Task: estimate the r²SCAN result for Zr2TiSnO8 (C222, No. 21).
Answer: calculated energy gap 3.63 eV

Task: estimate the optB88-vdW result for Sc4HfAl2 (R-3m).
Answer: calculated energy gap 0.00 eV

Q: What does HSE give for the (100) surface of CaPtGeSi2 (I4mm) (10.7 Å film)?
A: The calculated energy gap is 0.00 eV.

In the lab, SiSe2 (phase not stated) shows a band gap of 2.4 eV.
Task: estimate the GGA-PBEsol result for SiSe2 (I-42d).
Answer: calculated energy gap 2.24 eV

Task: estimate the HSE12s+SOC result for ordered Hf0.25Zr0.75IrSb (P-42m, No. 111).
Answer: calculated energy gap 0.00 eV

Q: What does RS-DDH give for Cu2ZnHfS4 (P-42m, No. 111)?
A: The calculated energy gap is 2.02 eV.

Task: estimate the r²SCAN result for Hf4SnGe (P4/mcc).
Answer: calculated energy gap 0.00 eV

Q: What does HSE give for Sr3RuC4 (C2/m)?
A: The calculated energy gap is 0.00 eV.

Task: estimate the sX-LDA result for a slab model of the (10-10) surface of Mg5Cu (approximately 9 Å in thickness, {11-20}-oriented in the parent hexagonal frame, indium in place of the outermost magnesium).
Answer: calculated energy gap 0.00 eV

Task: estimate the HSE result for a (010)-oriented Hf3Ti2C2N3 surface (Imm2, No. 44) (8.9 Å slab).
Answer: calculated energy gap 0.00 eV

Task: estimate the LDA (VWN) result for Ba2Ir4CuSb3 (P-4m2).
Answer: calculated energy gap 0.00 eV

Task: estimate the HSE result for a (001)-oriented nickel metavanadate surface (C2/c, No. 15) (10.6 Å slab) (remark: doubtful: two programs disagree under PBEsol).
Answer: calculated energy gap 3.94 eV